Simulation summary

Calculations on Pt incorporated on the Ni sublattice in Ni2CaO5 (Pmmn) (1 in 8) with HSE06 yield a substitution energy of 2.5 eV.
Calculations on Pt substituting for Cu in Ti2CuSn (P4/mmm) (1 in 8) with HSE06 yield a substitution energy of -1.7 eV.
Calculations on Se incorporated on the Sb sublattice (next to 3 Al and 1 Ga) in ordered Ga0.625Al0.375Sb (Cmm2) (1 in 16) with LDA (remark: doubtful: it includes the strain energy of another functional's geometry) yield a substitution energy of -0.2 eV.
With r2SCAN, we obtain for Al incorporated on the Pt sublattice in AgPt2Y5 (Fmmm) (1 in 8) a substitution energy of 2.3 eV.
Calculations on Ga incorporated on the Hg sublattice (site 1 of 2) in ordered HgGe0.5Si0.5As2 (I-4) (1 in 8) with r2SCAN (remark: doubtful) yield a substitution energy of -0.3 eV.
Calculations on Hg incorporated on the In sublattice in beta-indium monoselenide (P6_3/mmc) (1 in 16) with rVV10 (remark: doubtful) yield a substitution energy of 1.1 eV.
Calculations on Sc substituting for Hf (site 1 of 2) in Hf2TiNbSi8 (Pm) (1 in 4) with r2SCAN+SOC (remark: doubtful: it includes the strain energy of another functional's geometry) yield a substitution energy of -0.2 eV.
Calculations on P incorporated on the N sublattice in La3NTe3 (C2/m) (1 in 4) with r2SCAN (remark: doubtful) yield a substitution energy of 2.1 eV.
Calculations on Ge incorporated on the In sublattice (site 2 of 6) in In6NP4As (P3m1) (1 in 18) with r2SCAN+D3(BJ)-ATM (remark: doubtful) yield a substitution energy of 1.0 eV.
With r2SCAN, we obtain for P incorporated on the As sublattice in SnIn2ZnAs4 (I-42m) (1 in 16) a substitution energy of 0.0 eV.
Calculations on Ca incorporated on the Sr sublattice in infinite-layer CuSrO2 (1 in 8) with optB88-vdW (remark: doubtful: it includes the strain energy of another functional's geometry) yield a substitution energy of -0.2 eV.
With HSE06, we obtain for Bi substituting for Sb in La3Au3Sb4 (I-43d) (1 in 16) a substitution energy of 0.4 eV.
Calculations on N incorporated on the O sublattice (next to 2 Al and 1 V) in AlVO4 (aluminum orthovanadate) (Pnc2) (1 in 16) with r2SCAN yield a substitution energy of 4.8 eV.
Calculations on S substituting for Te (site 1 of 2) in Cd2Zn2SeTe3 (C2) (1 in 12) with PBEsol yield a substitution energy of -0.4 eV.
Calculations on Rh incorporated on the Si sublattice in FeCo2Si (Fm-3m) (1 in 8) with PBEsol yield a substitution energy of 1.3 eV.
With PBEsol, we obtain for Se incorporated on the Te sublattice (site 1 of 2) in mitrofanovite Pt3Te4 (1 in 16) a substitution energy of 0.1 eV.
With r2SCAN+SOC, we obtain for Bi incorporated on the Te sublattice (next to 1 Cd, 1 Pb and 4 Sn) in SnCdPb2Te4 (P4mm) (1 in 16) (remark: doubtful: it includes the strain energy of another functional's geometry) a substitution energy of 1.1 eV.
With r2SCAN, we obtain for Si incorporated on the Ge sublattice in PdGeSe3 (C2/m) (1 in 6) (remark: doubtful: it includes the strain energy of another functional's geometry) a substitution energy of -0.6 eV.
Calculations on Mg substituting for Ga (site 1 of 3) in FeGa (R-3m) (1 in 13) with PBEsol yield a substitution energy of 1.7 eV.
Calculations on Mo incorporated on the Fe sublattice in CuFeGe4 (Fmmm) (1 in 4) with MS2 (remark: doubtful: it includes the strain energy of another functional's geometry) yield a substitution energy of 0.6 eV.
Calculations on Na incorporated on the Zr sublattice in Zn2AgZr (P4/mmm) (1 in 8) with MACE-MPA-0 (machine-learned potential) (remark: doubtful: it relaxed to a cell whose proportions differ from the given one's by over 8%) yield a substitution energy of 1.5 eV.
With optB88-vdW, we obtain for Se substituting for O in Sc3IrO (Cmcm) (1 in 6) (remark: doubtful: it includes the strain energy of another functional's geometry) a substitution energy of 4.9 eV.
With MS0, we obtain for Bi incorporated on the Hf sublattice in HfAg2RbCsSe4 (P2) (1 in 4) (remark: doubtful: it includes the strain energy of another functional's geometry) a substitution energy of 5.0 eV.
Calculations on Cd substituting for In (next to 2 As and 2 Sb) in In3GaAs3Sb (Pm) (1 in 12) with PBEsol yield a substitution energy of 0.5 eV.
With PET-MAD-S 1.6 (machine-learned potential), we obtain for S substituting for Se (site 2 of 2) in Pb2SeTe (P2/m) (1 in 6) a substitution energy of 0.1 eV.
Calculations on Ta incorporated on the Mg sublattice (site 1 of 2) in Mg2SiO4 (magnesium orthosilicate) (P-3m1) (1 in 8) with HSE06 yield a substitution energy of 4.7 eV.
With r2SCAN+SOC, we obtain for Ga incorporated on the Zn sublattice in Zn2Ag5Ca2 (P4/mmm) (1 in 8) (remark: doubtful: it includes the strain energy of another functional's geometry) a substitution energy of -0.2 eV.
Calculations on Cu incorporated on the Ca sublattice in sodalite-type tetracalcium trialuminate (1 in 8) with HSE06 (remark: doubtful: it includes the strain energy of another functional's geometry) yield a substitution energy of 6.5 eV.
Calculations on Zr incorporated on the La sublattice (18-fold site) in Co4LaB (P6/mmm) (1 in 6) with PBEsol yield a substitution energy of -1.0 eV.
Calculations on S incorporated on the Sb sublattice (site 2 of 2) in ordered InP0.5Sb0.5 (P1) (1 in 9) with PET-OMAD-S (machine-learned potential) yield a substitution energy of -0.8 eV.
Calculations on In incorporated on the Au sublattice in Sn4Ag3AuBa2 (P-4m2) (1 in 4) with r2SCAN yield a substitution energy of 0.1 eV.
With SOGGA, we obtain for Ag incorporated on the Zr sublattice (6-fold site) in hexagonal zirconium monoxide (1 in 18) (remark: doubtful: it includes the strain energy of another functional's geometry) a substitution energy of 4.8 eV.